DFT results

r2SCAN run on LuZrTi2P2 [I4mm] finished: volume = 17.1 Å³ per atom
r²SCAN+SOC run on NbMo [Imma, orthorhombic] finished: energy of formation = -0.12 eV per atom
r²SCAN+SOC run on WGe2 (tungsten digermanide) [I4/mmm, tetragonal], under uniaxial strain of -0.75% in the [100] direction finished: volume = 15.0 Å³ per atom
r2SCAN run on InB2AlSb4 [R3m, rhombohedral] finished: density = 5.421 g/cm³, mean distance to the nearest neighbour = 2.430 Å, lattice constant a = 4.092 Å, lattice constant c = 41.22 Å, mean distance from the B site to its 4 nearest neighbours = 2.414 Å
SevenNet-l3i5 (machine-learned potential) run on NiPd5 [P-62m, hexagonal] finished: energy of formation = 0.05 eV per atom
PBEsol run on Tl4Au4Se2TeS [Imm2] finished: volume = 28.0 Å³ per atom
AM05 run on Mo2Ru [P-3m1, trigonal] finished: density of states within about 0.2 eV of the Fermi level = 1.240 states/eV per atom
r2SCAN run on HfV2O4 [Imma] finished: energy of formation = -2.86 eV per atom
HSE06 run on BaSr2Zn [P4/mmm, tetragonal] finished: calculated band gap = 0.00 eV
rev-vdW-DF2 run on YGe3 [Cmcm, orthorhombic] finished: density of states within about 0.2 eV of the Fermi level = 0.335 states/eV per atom
PBEsol run on NiCu2Al [P4/mmm, tetragonal] finished: volume = 11.5 Å³ per atom
LDA run on ZnZr2N [R3m] finished: density of states within about 0.2 eV of the Fermi level = 0.667 states/eV per atom, mean Fermi velocity = 2.985 10⁵ m/s
HSE06 run on Ba2AsCl [P4/mmm, tetragonal] finished: volume = 36.0 Å³ per atom
PBEsol+DMFT run on CuAu-I-type IrMn finished: largest lasting moment of a d shell in the paramagnet = 3.051 μB, largest instantaneous moment of a d shell = 3.348 μB
WC run on SrBe2P2 [I4/mmm, tetragonal] finished: mean electron mass = 0.28 electron masses
r2SCAN run on SnGe7Si4 [P1] finished: longest distance from Sn to its first shell of neighbours = 2.608 Å